| Crystal | Space group | Functional | Remark | Result |
|---|---|---|---|---|
| Ir$_4$Ga$_3$Zn | P4/mmm, no. 123 | PET-OMat-S (machine-learned potential) | without LO-TO splitting | top zone-centre optical mode 251 cm-1 |
| K$_2$HgSe | Fm$\bar{3}$m, no. 225 | DFT (PBEsol) | - | formation energy per atom -0.75 eV per atom |